DD-PBE0 on HSE06 geometries predicts that a niobium–lanthanum defect pair (Nb_Hf–La_Hf) in monoclinic HfO2 (P2_1/c, #14) (+2 charge state, S = 1, near-C1 symmetry) has a net spin on all the Hf atoms of -0.07 electrons, a net spin on all the La atoms of 0.03 electrons, a net spin on all the Nb atoms of 0.00 electrons and a net spin on all the O atoms of 2.04 electrons.